{"compound": "TaNbW10", "space_group": "P-1", "method": "TM", "density of states within about 0.4 eV of the Fermi level [states/eV per atom]": 0.385}
{"compound": "Hf2Ti2Al3", "space_group": "P6/mmm", "method": "DFT-r2SCAN", "density of states within about 0.4 eV of the Fermi level [states/eV per atom]": 0.538}